[DFT (PBEsol)] Pd3AgS4 in P42/m, neutral S interstitial, 32-atom cell, from the pure elements: E_f = 1.35 eV
[TM] martensitic NbCo2Sn, neutral missing Sn atom (14-fold site), 32-atom supercell, elemental reference states (remark: doubtful: it includes the strain energy of another functional's geometry): E_f = 3.17 eV
[r2SCAN meta-GGA] hexagonal SrNi3Si2 in P63/mmc, neutral missing Si atom, 36-atom supercell, elemental reference states: E_f = 2.90 eV
[r2SCAN meta-GGA] Rb3KNa2Bi2 in P3m1, neutral Li interstitial, 32-atom cell, from the pure elements: E_f = 0.96 eV
[DFT (PBEsol)] monoclinic Ga5Al2As6Sb in Cm, neutral Sb-on-As antisite (site 6 of 6), 42-atom supercell, elemental reference states (remark: doubtful: it relaxed to a cell whose proportions differ from the given one's by over 8%): E_f = 0.52 eV
[SevenNet-l3i5+D3(BJ) (machine-learned potential)] hexagonal RbPbAs in P63mc, neutral missing Rb atom, 24-atom supercell, elemental reference states: E_f = 1.33 eV
[MACE-MPA-0 (machine-learned potential)] In5AlN5As in P1, neutral In vacancy (site 1 of 5), 24-atom cell, from the pure elements: E_f = 1.20 eV
[DFT-LDA] Ga6P3As2Sb in Cm, neutral Ga vacancy (site 5 of 6), 36-atom cell, from the pure elements (remark: doubtful: it includes the strain energy of another functional's geometry): E_f = 2.93 eV
[r²SCAN+SOC] Hf2RuGe2 in P4/mbm, neutral Hf-on-Ru antisite, 30-atom cell, from the pure elements (remark: doubtful: it includes the strain energy of another functional's geometry): E_f = 1.96 eV
[DFT-LDA] copper iodide, neutral missing I atom in a sheet, 36-atom cell, I-rich growth conditions (remark: doubtful: it includes the strain energy of another functional's geometry): E_f = 2.97 eV
[rev-vdW-DF2] hexagonal La2PtSe in P63/mmc, neutral missing Se atom, 32-atom supercell, elemental reference states (remark: doubtful: it includes the strain energy of another functional's geometry): E_f = 4.34 eV
[HSE06 hybrid DFT] RuRhAl12 in Amm2, neutral Rh-on-Al antisite (next to 10 Al and 1 Ru), 28-atom cell, from the pure elements (remark: doubtful: it includes the strain energy of another functional's geometry): E_f = -2.70 eV
[DFT (PBEsol)] In3AlP2As2 in C2, neutral In interstitial, 32-atom cell, from the pure elements (remark: doubtful): E_f = 3.26 eV
[DFT-LDA] Sc2IrNi3 in R-3m, neutral Sc vacancy, 24-atom cell, from the pure elements (remark: doubtful: it includes the strain energy of another functional's geometry): E_f = 3.30 eV
[r2SCAN meta-GGA] hexagonal Ti4AuC2Sb in P-6m2, neutral Au-on-Sb antisite, 32-atom supercell, elemental reference states: E_f = -0.69 eV
[PET-MAD-S 1.6 (machine-learned potential)] tetragonal TaRhZn2 in P4mm, neutral Zn-on-Rh antisite, 32-atom supercell, elemental reference states: E_f = 0.96 eV
[HSE06 hybrid DFT] Cs2GeSe4 in P-1, neutral Ge vacancy, 28-atom cell, from the pure elements (remark: doubtful: it includes the strain energy of another functional's geometry): E_f = 2.10 eV
[r2SCAN meta-GGA] trigonal ZrTi4NbN6 in P3m1, neutral missing Nb atom, 48-atom supercell, elemental reference states: E_f = 1.07 eV
[DFT (PBEsol)] orthorhombic Sc6CoAg2 in Amm2, neutral missing Sc atom (site 4 of 4), 27-atom supercell, elemental reference states: E_f = 1.78 eV
[r2SCAN meta-GGA] tetragonal NbWMo6 in P4/mmm, neutral missing Mo atom (site 3 of 3), 32-atom supercell, elemental reference states: E_f = 3.47 eV
[HSE06 hybrid DFT] trigonal RuNiCu in P3m1, neutral Ni-on-Cu antisite, 27-atom supercell, elemental reference states (remark: doubtful: it includes the strain energy of another functional's geometry): E_f = 0.14 eV
[HSE06 hybrid DFT] triclinic HMnCl3 in P-1, neutral missing Cl atom (site 1 of 3), 30-atom supercell, elemental reference states (remark: not the ground state; doubtful: it includes the strain energy of another functional's geometry): E_f = 2.54 eV
[DFT-LDA] monoclinic Y8P4Se3 in C2/m, neutral missing P atom (site 3 of 3), 30-atom supercell, elemental reference states (remark: doubtful: it includes the strain energy of another functional's geometry): E_f = 4.05 eV
[DFT (PBEsol)] MgScCo4B4 in P4/mmm, neutral Sc vacancy, 40-atom cell, from the pure elements: E_f = 4.58 eV